r2SCAN gives wurtzite GaN with 41.7% Sc on the cation sublattice ((0001) film at +1% biaxial strain, one quasi-random Ga28Sc20N48 cell, uniform polarization reversal through the layered hexagonal structure) (remark: not checked against measurements) a ferroelectric switching barrier of 213.7 meV per formula unit and an E_reversed − E_initial (dopants fixed in place) of -1.4 meV per formula unit.